Simulation summary

B3LYP-D4/C-PCM predicts that In(OH)2(H2O)-NH2 in water (before any attack on the bond shown by the dash, its lowest tautomer has a proton moved) has an In–N distance to the leaving group of 2.239 angstrom.
ωB97X-D3(BJ) gives gaseous In(iPr-fmd)2⁺ (singlet, cation of: bis(N,N'-diisopropylformamidinato)indium) an In–N interatomic distance (central atom to ligand) of 2.126 angstrom, a minimum N-In-N angle of 63 degrees and a maximum bond angle θ(N-In-N) of 137 degrees.
ωB97X-D3(BJ) predicts that gaseous In(NMe2)3 (name: tris(dimethylamido)indium) has an In–N interatomic distance (central atom to ligand) of 2.009 angstrom and a nitrogen–indium–nitrogen angle of 120 degrees.
B3LYP-D4/C-PCM gives the second transition state in the aqueous cleavage of the In-N bond of [In(OH)3-NH2]⁻ (a cluster model of InN in an alkali) by F⁻ (3 further explicit waters, etchant at 1 mol/L, a path on which the metal first binds the new group; at this point: In-N breaks) (remark: continuum solvation is poor at so high a charge) an In–N distance to the leaving group of 2.835 angstrom and a magnitude of the imaginary vibrational frequency of 123 1/cm.
PBE0-D3(BJ) predicts that gaseous In(NEtMe) has an In-N bond length (central atom to ligand) of 2.100 angstrom, an IAO net atomic charge on the central indium atom of 0.37 e and a Bader charge of the central In atom of 0.59 e.
B3LYP-D4/C-PCM predicts that the intermediate of the In(OH)2(H2O)-NH2 + HF reaction (InN cluster model, In–N cleavage, in water) (3 further explicit waters, etchant at 1 mol/L, a path on which the metal first binds the new group; at this point: with the bond whole and a new group other than water on the metal) has an In–N distance to the leaving group of 2.281 angstrom, an In–F distance to the incoming group of 2.095 angstrom and an angle between the newly bound group and the leaving group at the reaction center of 97 degrees.
B3LYP-D4/C-PCM predicts that the first transition state for In–N bond cleavage in In(OH)2(H2O)-NH2 (InN cluster model) by HCl in water (3 further explicit waters, etchant at 1 mol/L, its parts already together, a path on which the metal first binds the new group; at this point: In-Cl forms) has an In–N distance to the leaving group of 2.207 angstrom, a magnitude of the imaginary vibrational frequency of 69 1/cm, a r(In–Cl, forming) of 3.245 angstrom and an angle between the incoming and leaving groups at the reaction center of 72 degrees.
B3LYP-D4/C-PCM predicts that the second transition state of In-N bond breaking during aqueous etching of InN with HBr (modeled by the InCl2(H2O)-NH2 cluster) (3 further explicit waters, etchant at 1 mol/L, its parts already together, a path on which the metal first binds the new group; at this point: In-N breaks) has an In–N distance to the leaving group of 3.024 angstrom and a magnitude of the imaginary vibrational frequency of 143 1/cm.